Sn$_2$AgSb (R$\bar{3}$m) / v2-sregTM / N(E) within ~0.2 eV of E$_F$ 0.418 states/eV per atom / mean magnitude of the group velocity on the Fermi surface 9.667 10⁵ m/s
AgCuAl (I4mm) / LDA (VWN) / N(E) within ~0.2 eV of E$_F$ 0.226 states/eV per atom / mean magnitude of the group velocity on the Fermi surface 10.97 10⁵ m/s